Calculated properties

r2SCAN gives Rh2Rb3CsSb4 (Amm2) a volume per atom of 36 Å3/atom.
PBEsol predicts that Ru2TaZrBa4O12 (R-3m) (+1% biaxial strain in the (0001) plane) has a magnetic moment per atom of 0.1 Bohr magnetons per atom.
MGGAC predicts that Al4CO4 (Cmc21) (+2.25% shear strain between [010] and [100]) has a median optical transition energy of 10.38 eV.
PBEsol+D3(BJ) gives Al6P4SbAs (C222) a directional harmonic mean hole mass ⟨1/mh*⟩⁻¹ of 0.311 m₀.
r2SCAN gives ZnAu2GeS2Se2 (Fmm2) a volume per atom of 23 Å3/atom.
r2SCAN+D3(BJ) predicts that C4Br4S3 (P-1) (remark: doubtful) has a directional harmonic mean hole mass ⟨1/mh*⟩⁻¹ of 2.896 m₀.
PBEsol gives Hg2Mn2S3Te (Pmmm) (remark: not the ground state) a volume per atom of 21 Å3/atom.
MACE-MPA-0 (machine-learned potential) gives Sr4Ti4O11 (Amm2) (remark: without LO-TO splitting) a highest Γ-point phonon frequency of 684 cm⁻¹.